DFT results

As2CuMn3 (space group P4mm, tetragonal), +3.6% axial strain in the [110] direction by PET-OMat-S (machine-learned potential) → strain energy E_s 8.317 meV atom⁻¹, uniaxial stress σ (positive in tension) 5.008 GPa
ordered Sn0.25Si0.75O2 (space group P2/m, monoclinic), +3.6% shear, axes [010] and [100] by DFT-PBEsol → strain energy E_s 5.986 meV atom⁻¹, shear stress σ_s 5.974 GPa
ordered In0.375Al0.625Sb (space group Cm, monoclinic), under biaxial strain of +2% in the (010) plane by CHGNet 0.3.0 (machine-learned potential) → strain energy E_s 2.131 meV atom⁻¹, average in-plane stress (tensile positive) 0.551 GPa
MoN4Ti2Zr (space group R3m, rhombohedral), under biaxial strain of +1.2% in the (10-10) plane by PET-MAD-S 1.6 (machine-learned potential) → strain energy E_s 3.548 meV atom⁻¹, average in-plane stress (tensile positive) 4.416 GPa
cubic BaTiO3 (space group Pm-3m), +1.6% biaxial strain in the (001) plane by rigid-ion Morse (force field) → strain energy E_s 4.050 meV atom⁻¹, average in-plane stress (tensile positive) 3.095 GPa
Cs2Cd2Cl3Br3 (space group P-6m2), +3% biaxial strain in the (10-10) plane, other dimensions held by DFT-PBE → strain energy E_s 4.412 meV atom⁻¹, average in-plane stress (tensile positive) 0.753 GPa
C3GeSi6 (space group Cm, monoclinic), +2% (001) biaxial strain, out-of-plane dimension fixed by PET-OMat-S (machine-learned potential) → strain energy E_s 10.02 meV atom⁻¹, average in-plane stress (tensile positive) 5.344 GPa
O8W3 (space group Cmmm, orthorhombic), under biaxial strain of -1.5% in the (001) plane by CHGNet 0.3.0 (machine-learned potential) → strain energy E_s 10.43 meV atom⁻¹, average in-plane stress (tensile positive) -9.714 GPa